DFT results

NaVS2 (R3m) by DFT-PBEsol (remark: not the ground state) => formation energy -1.03 eV per atom
manganese zinc fluoride (MnZnF4) (P-1) by r²SCAN+rVV10 (remark: not the ground state) => formation energy -2.77 eV per atom
Hf2TaSi2 (P4/mbm) by DFT-r2SCAN => formation energy -0.84 eV per atom
intermetallic Ni3Fe2Co (Amm2) by PET-OMat-S (machine-learned potential) => formation energy -0.02 eV per atom